A Ga atom (neighbours O at 1.84, 1.84, 1.86 and 1.87 Å; nearest metal Zn at 3.17 Å) in amorphous InGaZnO4 cooled from the melt at 3 K/ps (defect-free, quenched sample 3) was studied in r²SCAN (remark: not checked against measurements; a learned potential made the glass), where its Ga 1s XPS binding energy shift (initial-state approximation) referenced to the mean of all Ga sites in the defect-free film equals -0.26 eV.